Q: What does r2SCAN on a learned potential's paths give for migration of the Nb vacancy in A15 Nb3Te (path: the easiest)?
A: The migration barrier is 1.89 eV.

Q: What does DFT-r2SCAN give for interstitial Ge (Ge(i)) diffusion in silicon carbide (SiC) (space group F-43m) (3C, net charge +4)?
A: The migration barrier (in all three dimensions) is 4.03 eV.

Task: estimate the DFT-r2SCAN result for interstitial As (As(i)) diffusion in disilicon dinitride oxide (Si2N2O) (space group Cmc21) (orthorhombic, singly negative).
Answer: migration barrier (along [0 0 1]) 0.81 eV, upper bound on the migration barrier (within the (1 0 0) plane) 3.10 eV and upper bound on the migration barrier (in all three dimensions) 3.53 eV

Task: estimate the CCSD(T) embedded in RPA+ result for interstitial La (La(i)) diffusion in aluminum nitride (AlN) (wurtzite, triply positive) (remark: In r2SCAN a form with the displaced host atom further from the guest, or the host further rearranged, lies up to 1.0 eV below the lowest compact form; r2SCAN's value in the smaller cell, where this and the later corrections are taken, differs from the larger cell's by 0.29 eV; this method missed its lab check).
Answer: migration barrier (within the (0 0 1) plane) 1.77 eV

Task: estimate the DFT-HSE06 result for Cl migration by the interstitial mechanism in Si (diamond-cubic, charge +1) (remark: The program warned of excitonic_instability at the lowest form or on the highest hop, so an electronic state may not be the lowest; At the highest saddle the closed shell isn't the lowest electronic state; not checked against measurements).
Answer: migration barrier (in all three dimensions) 2.34 eV

Task: estimate the DFT-r2SCAN result for Fe migration by the vacancy mechanism in AlAs (space group F-43m) (zinc-blende, on Al's site, paired with a vacancy of Al, charge -3, unpaired electrons: 5).
Answer: migration barrier (in all three dimensions) 1.64 eV and top of the highest hop in which the guest moves 0.96 eV

Q: What does RPA+ on HSE06's orbitals give for interstitial H (H(i)) diffusion in hafnium silicate (HfSiO4) (zircon-type, singly negative) (remark: this method missed its lab check)?
A: The migration barrier (in all three dimensions) is 0.37 eV.

Q: What does DFT-r2SCAN give for interstitial N (N(i)) diffusion in YAG (Y3Al5O12) (space group Ia-3d) (garnet, singly negative)?
A: The migration barrier (along [1 1 -1]) is 0.96 eV and the upper bound on the migration barrier (in all three dimensions) is 1.02 eV.

Task: estimate the DFT-HSE06 result for He migration by the interstitial mechanism in HfO2 (space group Pca21) (polar orthorhombic, charge 0).
Answer: migration barrier (along [0 0 1]) 1.41 eV

Q: What does DFT-r2SCAN give for interstitial B (B(i)) diffusion in titanium dioxide (TiO2) (rutile, triply positive) (remark: this method missed its lab check)?
A: The migration barrier (along [0 0 1]) is 0.67 eV.

Task: estimate the CCSD(T) embedded in RPA+ result for interstitial Al (Al(i)) diffusion in silicon nitride (Si3N4) (β-phase, triply positive) (remark: this method missed its lab check).
Answer: migration barrier (along [0 0 1]) 0.24 eV

Task: estimate the DFT-r2SCAN result for interstitial Ru (Ru(i)) diffusion in zinc selenide (ZnSe) (zinc-blende, doubly positive) (remark: The program warned of excitonic_instability at the lowest form or on the highest hop, so an electronic state may not be the lowest; At the highest saddle the closed shell isn't the lowest electronic state; If the spin changes on the way, to 2 unpaired electrons, the barrier in r2SCAN in the smaller cell could be as low as 1.50 eV; If the spin changes on the way, to 4 unpaired electrons, the barrier in r2SCAN could be as low as 1.34 eV; this method missed its lab check).
Answer: migration barrier (in all three dimensions) 2.13 eV